| Crystal | Space group | Case | Theory | Elastic strain energy [meV atom⁻¹] | avg. in-plane stress (+ = tension) [GPa] |
|---|---|---|---|---|---|
| CdAs2 | I4122 | -1% biaxial strain in the (001) plane | PET-OMAD-S (machine-learned potential) | 0.748 | -0.484 |